Simulation summary

Task: estimate the GW (G0W0 from HSE06) result for In2 O3 in R3̄.
Answer: calculated direct band gap 3.056 eV
Experiment gives In2 O3 (Ia-3) a band gap of 2.7 eV.

Q: What does vdW-DF2 give for Al1 In1 S3 in R3m (biaxially strained by +2.25% in the (0001) plane, cell otherwise fixed)?
A: The calculated direct band gap is 1.174 eV.

Task: estimate the evGW@r2SCAN result for ordered CdS₀.₅Se₀.₅ in P4̄m2 (biaxially strained by +1.5% in the (110) plane).
Answer: calculated direct band gap 1.757 eV

Task: estimate the SOGGA result for Al1 Cd1 Cu1 S3 in Cm.
Answer: calculated direct band gap 0.756 eV

Task: estimate the r²SCAN result for Cu2HfSe3 in P21/m (on the lattice of Cu2HfS3).
Answer: calculated direct band gap 0.584 eV

Q: What does HSE06 give for Be1 Cd3 Te4 in I4̄2m?
A: The calculated direct band gap is 1.998 eV.

Q: What does HISS+SOC give for Cu1 Ga1 Mg2 Se4 in I4̄2m (+2.4% uniaxial deformation along [110], cell otherwise fixed)?
A: The calculated direct band gap is 2.512 eV.

Task: estimate the WC result for La1 O8 Si2 Ta1 in I4̄.
Answer: calculated direct band gap 3.143 eV

Task: estimate the HSE06 result for MgBi4O8 in P-1 (-1% biaxial strain in the (001) plane).
Answer: calculated direct band gap 2.159 eV, ΔE vs. the undeformed cell 1.688 meV/atom and average in-plane normal stress (+ tensile, − compressive) -1.782 GPa

Q: What does HSE06 give for ordered Ga₀.₅Al₀.₅As₀.₇₅Sb₀.₂₅ in C2 (biaxially strained by -2% in the (001) plane)?
A: The calculated direct band gap is 1.505 eV, the ΔE vs. the undeformed cell is 8.273 meV/atom and the average in-plane normal stress (+ tensile, − compressive) is -2.767 GPa.

Task: estimate the DD-r2SCANH result for Be3CdS2Se2 in R3m (on the lattice of Be3ZnS2Se2).
Answer: calculated direct band gap 3.142 eV

Q: What does r²SCAN give for Be2 Cd1 S1 Te2 in C222?
A: The calculated direct band gap is 0.977 eV.

Q: What does LDA give for NaCd2GaSe4 in I-4?
A: The calculated direct band gap is 0.797 eV.

Task: estimate the PBEsol result for Hf1 K2 Pb1 Te4 in P2/m (external pressure of 2 GPa) (remark: doubtful: the gap is so narrow that the bands may be crossed or inverted).
Answer: calculated direct band gap 0.279 eV

Q: What does r2SCANh give for KLaPbF6 in P3?
A: The calculated direct band gap is 6.456 eV.

Task: estimate the HSE06 result for NaC in Immm.
Answer: calculated direct band gap 4.839 eV